DFT results

## Hg4SSeTe2 (I-42m, tetragonal), [110] axis strained by +2.4%, remaining dimensions unchanged
PET-OMat-S+D3(BJ) (machine-learned potential) results
softest optical mode frequency at q = 0 (negative if unstable): 14.63 cm^-1

## AlKS2 (R-3m, rhombohedral)
HSE06 results
bulk modulus K: 61 GPa

## Be3Se4Sn3Te2 (P3m1, trigonal)
HSE06 results
cell volume per atom: 28.8 Å3/atom

## LiCaP (P4/nmm)
LDA results
remark: doubtful: it includes the strain energy of another functional's geometry
formation energy: -1.10 eV/atom

## TiNbIn2 (P4/mmm)
HSE06 results
mean density of states in a window of roughly ±0.2 eV centred on EF: 0.363 states/eV per atom
average electron speed at the Fermi level: 6.145 10⁵ m/s

## Ge3Y (Cmcm, orthorhombic), +2% axial strain in the [010] direction
PBEsol results
cell volume per atom: 20.2 Å3/atom

## CdMgP4Si2 (I-4, tetragonal), +2.4% biaxial strain parallel to (001)
PBEsol results
remark: without LO-TO splitting
highest Γ-point phonon frequency: 473 cm^-1

## orthorhombic GeS (Pnma), -0.8% uniaxial strain along [001]
HSE06 results
calculated bandgap: 1.76 eV
expt.: unstrained GeS (Pnma): band gap 1.7 eV (approximate value)